| formula | symmetry | case | method | remark | result |
|---|---|---|---|---|---|
| H/Ru(0001) (1 ML, fcc hollow) | - | N atom (in NH3; bonded to 3 H, and to Ru of the surface) of reacted NH2 (turned into NH3 (with H from the slab, on Ru)), coverage 0.99 per nm² | PBEsol ΔSCF on r2SCAN+rVV10 geometries | not checked against measurements; other products may be lower | core-level N 1s binding-energy shift (relative to N bonded to 3 H in gaseous NH3, after adding the adsorbate-free surface's work function) -0.58 eV |
| macedonite (lead titanate) | - | Cu-for-Ti substitution (Cu_Ti) | DD-RSH-CAM | this method missed its lab check on levels | zero phonon line (electron capture at charge -1) 3.16 eV; relaxation energy (electron capture at charge -1) 1.02 eV; mean phonon energy (electron capture at charge -1) 40 meV; lower bound on the Huang Rhys factor (electron capture at charge -1) 25.3; classical barrier to nonradiative capture (electron capture at charge -1) 1.13 eV; emission peak if radiative (electron capture at charge -1) 2.14 eV |
| Co + Sb system (two neutral atoms in free space) | - | lowest electronic state found | scalar-relativistic r2SCAN | - | highest occupied orbital energy (0.3 Å apart) -3.36 eV; highest occupied orbital energy (0.35 Å apart) -2.12 eV; highest occupied orbital energy (0.4 Å apart) -6.49 eV; highest occupied orbital energy (0.45 Å apart) -6.47 eV; highest occupied orbital energy (0.5 Å apart) -5.72 eV; highest occupied orbital energy (0.6 Å apart) -5.68 eV |
| amorphous hydrogenated silicon nitride (SiN:H) with 20 atomic percent hydrogen (simulation cell Si44N62H26) | - | reaction Si-H + HF → Si-F + H2 of one molecule with one Si-H bond, at one 1.49 Å bond picked as typical, with the attacked Si bonded to 1 H and 3 N, and the leaving H to 1 Si | r2SCAN+rVV10 | this method missed its lab check on reaction energies; the glass is a bond-switching model | reaction energy (from the free gas and the empty glass, with the by-product removed to the gas, negative if favourable) -1.58 eV |
| CH3CH* → CH3C* + H* on the Al-terminated Al3Ta(110) surface | - | - | harmonic transition-state theory on RPBE//rev-vdW-DF2 | - | log10 of the forward rate constant in s⁻¹ (200 °C) 3.0; log10 of the forward rate constant in s⁻¹ (300 °C) 4.7; log10 of the forward rate constant in s⁻¹ (400 °C) 6.0; log10 of the backward rate constant in s⁻¹ (300 °C, per site at unit coverages) 10.5 |
| slab model of the orthorhombic Pca21 Hf0.5Zr0.5O2 (010) surface (free-standing, 6 cation layers) | - | polar axis c, Hf and Zr in alternate planes, with 2 × (O replaced by NH) on each face per 27 Å² cell | r2SCAN+rVV10 | not checked against measurements | surface energy (mean of both faces, relative to the crystal and free NH3 and H2O at 0 K) 3.30 J/m2; energy relative to the bulk monoclinic (P21/c) phase and free NH3 and H2O at 0 K 950.4 meV per cation; energy of the crystal that it was cut from relative to the bulk monoclinic (P21/c) phase 38.7 meV per cation; energy change from the bare film (per O replaced by NH, taking up NH3 and giving off H2O, negative if favorable) 0.910 eV |
| amorphous In-Ga-Zn oxide (In:Ga:Zn = 1:2:1) | - | O atom (bonded to 3 Ga at 1.81 to 2.09 Å), defect-free, quenched sample 2 | r2SCAN | such values missed their lab check; a learned potential made the glass; the sign means little, as η is near 1 | quadrupole coupling C_Q of ¹⁷O 4.74 MHz; field-gradient asymmetry η 0.98 |
| amorphous Al2O3 | - | one Ar atom, at one cell's bottleneck, in a ring of 5 Al and 5 O atoms, centred 1.9 Å from the nearest atom of the undisturbed glass, closest contact Ar to Al 2.46 Å | r2SCAN on r2SCAN+rVV10 geometries | not checked against measurements; a learned potential made the glass; bonds of the glass change | barrier to permeation (highest point of the easiest path through the glass, relative to the free gas) 5.22 eV; barrier to diffusion (highest point of the easiest path through the glass, relative to the lowest site) 3.81 eV |
| gas-phase electron-impact dissociative ionization e + AlCl(OH)2 → AlCl(OH)⁺ + OH + 2e | - | - | CCSD(T)//ωB97X-D3(BJ) | not checked against measurements | thermochemical threshold energy at 0 K 13.07 eV |
| Mo(110) with adsorbed Mo(CO)6 | - | - | detailed balance with unit sticking on r2SCAN+rVV10//rev-vdW-DF2 | the same calculation in rev-vdW-DF2 missed its lab check on binding energies | log10 of the desorption rate constant in s⁻¹ (200 °C) -37.0; log10 of the desorption rate constant in s⁻¹ (300 °C) -27.1; log10 of the desorption rate constant in s⁻¹ (400 °C) -20.3 |
| wurtzite AlN co-doped with Zn (8.33% of cation sites) and Si (8.33% of cation sites) | - | (0001) film at -3% biaxial strain, one quasi-random Al40Zn4Si4N48 cell, single domain | r2SCAN+rVV10 | this method missed its lab check | piezoelectric constant d33,f of a clamped film (along its normal) 1.97 pm/V |
| SrTiO3 (perovskite, 4 f.u.) with Sc-for-Ti substitution (×2) and O vacancy (×1) | - | lowest arrangement found, stress-free, space group Cm, pseudocubic axes a ≤ b ≤ c | PBEsol on r2SCAN+rVV10 geometries | not checked against measurements | mean Born effective charge of Sr along a 2.48 e; mean Born effective charge of Sr along b 2.45 e; mean Born effective charge of Sr along c 2.56 e; mean Born effective charge of Sc along a 4.71 e; mean Born effective charge of Sc along b 4.10 e; mean Born effective charge of Sc along c 4.01 e |
| gas-phase dissociative ionization e⁻ + Ni(MeCp)2 → Ni(MeCp) + MeCp⁺ + 2 e⁻ | - | - | B2GP-PLYP-D3(BJ)//ωB97X-D3(BJ) | not checked against measurements; a ground state's spin is unsure | thermochemical threshold energy at 0 K 10.94 eV |
| gaseous WO(NH2)2 | - | name: diamidooxotungsten | binary-encounter-Bethe (BEB) theory on Hartree-Fock orbitals with an ωB97M-V threshold | not checked against measurements; Hartree-Fock's electronic state may differ from DFT's | total electron-impact ionization cross section at 50 eV 10.7 Å²; total electron-impact ionization cross section at 70 eV 11.4 Å²; total electron-impact ionization cross section at 100 eV 11.2 Å²; total electron-impact ionization cross section at 200 eV 9.13 Å²; total electron-impact ionization cross section at 500 eV 5.49 Å²; total electron-impact ionization cross section at 1000 eV 3.36 Å² |
| 4H-SiC (P63mc) with As on 2.08% of the Si sites (1.0×10²¹ cm⁻³) | - | periodic array of neutral dopants, site beside 4 C (quasi-cubic), at the undoped r2SCAN lattice, site symmetry 3m, no spin-orbit coupling | HSE06 on r2SCAN geometries | this method missed its lab check; another form is close in energy, and other methods may prefer it | optical effective mass along c (undoped host with as many electrons in rigid bands) 0.616 m_e; optical effective mass perpendicular to c (undoped host with as many electrons in rigid bands) 0.364 m_e |
| gas-phase dissociation PCl2(SMe) → PCl2 + SMe | - | - | B2GP-PLYP-D3(BJ)//ωB97X-D3(BJ) | not checked against measurements | bond dissociation energy at 0 K 2.61 eV |
| rutile titanium dioxide | P4_2/mnm | Al-for-Ti substitution (Al_Ti), charge 0, spin 1/2, about C1 symmetry, nucleus: O with 3 Ti at 1.90 to 2.02 Å, 2.77 Å from the atom with the most spin, mean of 2 alike | HSE06 | - | principal ¹⁷O hyperfine value (smallest in size) -0.76 MHz; principal ¹⁷O hyperfine value (middle in size) -1.02 MHz; principal ¹⁷O hyperfine value (largest in size) -13.1 MHz; core-polarization part of the isotropic ¹⁷O hyperfine coupling 3.29 MHz |
| reaction of OH⁻(aq) with the low-k SiOCH model cluster Si(OSiH3)2(CH3)-OSiH3 that cleaves the Si–O bond | - | 3 further explicit waters, etchant at 1 mol/L, associative path | ωB97M-V/C-PCM//B3LYP-D4 | this method missed its lab check; the change with temperature is unreliable | log10 of the Eyring rate per bond in s⁻¹ (80 °C, 1 mol/L of etchant) 3.1 |
| a-SiO2 (1 OH per 6 Si, Si36O75H6 supercell) | - | reaction Si-OH + HF → Si-F + H2O of one molecule with one Si-OH bond, at one 1.6 Å bond picked for a low product, with the attacked Si bonded to 4 O, and the leaving O to 1 H and 1 Si at an angle of 118° to the bond | r2SCAN+rVV10 | not checked against measurements; the glass is a bond-switching model | energy of the molecule beside the bond before it reacts (relative to the free gas and the empty glass) -0.34 eV |
| monoclinic Hf0.5Zr0.5O2, space group P21/c, doped with magnesium (3.12% of cation sites) and containing 1.56% compensating oxygen vacancies | - | stress-free, one quasi-random Zr16Hf15MgO63 cell | LDA | not checked against measurements | mean optical permittivity 5.06 |
| substitution step from [MoO3(OH)]⁻ to [MoO3(C2H5O2)]⁻ in water (C2H6O2 consumed, H2O released) | - | ligand, in any protonation state: ethylene glycol | ωB97M-V/SMD//B3LYP-D4 with 12 explicit outer waters | not checked against measurements, and ωB97M-V/SMD's mean absolute error on binding constants is 1.8 log units | log10 of the equilibrium constant at 25 °C -0.7; standard Gibbs energy of reaction at 25 °C 4.2 kJ/mol |
| gaseous AlCl2(NiPr2) | - | name: dichloro(diisopropylamido)aluminium | binary-encounter-Bethe (BEB) theory on Hartree-Fock orbitals with an ωB97M-V threshold | not checked against measurements | total electron-impact ionization cross section at 70 eV 25.9 Å²; total electron-impact ionization cross section at 100 eV 25.2 Å²; total electron-impact ionization cross section at 200 eV 19.9 Å²; total electron-impact ionization cross section at 500 eV 11.6 Å²; total electron-impact ionization cross section at 1000 eV 6.98 Å² |
| gas-phase electron-impact dissociative ionization e + AlH2(NH3) → AlH2⁺ + NH3 + 2e | - | - | r2SCAN-D4//ωB97X-D3(BJ) | not checked against measurements | thermochemical threshold energy at 0 K 8.32 eV |
| wurtzite-structure AlN with 8.33% of its cation sites occupied by Lu | - | (0001) film at -2% biaxial strain, one quasi-random Al44Lu4N48 cell, single domain | r2SCAN+rVV10 | not checked against measurements | elastic constant C11 399 GPa; elastic constant C12 167 GPa; elastic constant C13 123 GPa; elastic constant C33 382 GPa; elastic constant C44 102 GPa |
| substitutional Sn on the Mo site in freestanding 2H-MoTe2 monolayer | - | - | HSE06 | the spin is unsure; may be a broken-symmetry spin state; such sites, shapes and spins missed their lab check | net spin moment (charge 0) 0.0 μB |
| wurtzite-phase AlN(0001) capacitor with MoO2-terminated SrMoO3(001) top and bottom electrodes shorted together | - | 8 cation planes thick, cubic perovskite SrMoO3 strained to fit the film, single domain | PBEsol on r2SCAN+rVV10 geometries | not checked against measurements; an electrode reconstructed; an interface reacted; sensitive to spin | out-of-plane electric field in the film (negative if it opposes the polarization) -6.9 MV/cm |
| cuprous oxide | Pn-3m | K-for-Cu substitution (K_Cu) | r2SCAN | - | Bader charge of the K atom (defect charge 0) 0.78 e |
| one extra In atom in organosilicate glass (SiCOH) with a 1:1 methyl:Si ratio | - | charge +2, Fermi level at mid-gap, mean over cells' lowest sites | HSE06 on r2SCAN geometries | not checked against measurements; the glass is a bond-switching model | solution energy (against a free In atom) 2.44 eV |
| N on O's site in amorphous In-Ga-Zn oxide (In:Ga:Zn = 2:1:1) | - | at an O site originally bonded to Ga at 1.86 Å, Ga at 1.90 Å, In at 2.05 Å | HSE06 (relaxed in HSE06) | a learned potential made the glass; not checked against measurements, and a related check on crystals missed; one site in one model | reaction energy of filling the O vacancy (negative if favourable) (from ½N2, charge 0 when empty and -1 when filled, Fermi level at the conduction band minimum) 0.75 eV; reaction energy of filling the O vacancy (negative if favourable) (from ½N2, charge +2 when empty and -1 when filled, Fermi level at the conduction band minimum) 0.74 eV |
| Al single atom + V_Te(top) + V_Te(bottom), same column, in free-standing 1H-MoTe2 monolayer | - | - | rev-vdW-DF2 on r2SCAN+rVV10 geometries | the same calculation in r2SCAN+rVV10 missed its lab check | binding energy (at its deepest site, against the free atom, positive if bound) 3.14 eV; energy relative to an adatom on the pristine sheet (at its deepest site) -1.81 eV |
| amorphous InGaZnO4 of low density (5.24 g/cm³) | - | O atom (neighbours Ga at 1.84 Å (which has 4 O), Ga at 1.93 Å (5 O), In at 2.11 Å (5 O); 2.54 Å from the defect) at an O vacancy holding one H (charge +1; as H on metal; the missing O was bonded to 1 In, 1 Ga and 1 Zn; nearest metals Zn at 1.9 Å, In at 2.2 Å, Zn at 2.7 Å, Ga at 2.9 Å and In at 3.2 Å) | r2SCAN | not checked against measurements; a learned potential made the glass; without the cell's charged background, about 0.2 eV higher per unit of positive charge; with the core hole its sign may differ | initial-state O 1s binding-energy shift (relative to its element's mean in the defect-free film) 0.64 eV; initial-state O 1s binding-energy shift (relative to the same atom without the defect) 0.48 eV |
| the aqueous cleavage of the Si-N bond of Si(NH2)F2-NH2 (a cluster model of silicon nitride) by HF with H3O⁺ | - | 3 further explicit waters, etchant at 1 mol/L, its parts already together, associative path | r2SCAN-D4/SMD//B3LYP-D4 | this method missed its lab check; in ωB97M-V/SMD it lies below a neighboring minimum, so is no barrier from that side | Gibbs energy of the first transition state relative to the separated reactants (Si-F forms and H transfer, 25 °C) 11.2 kJ/mol; Gibbs energy of the second transition state relative to the separated reactants (H transfer, 25 °C) -68.5 kJ/mol; Gibbs energy of the fourth transition state relative to the separated reactants (H transfer, 25 °C) -132.9 kJ/mol |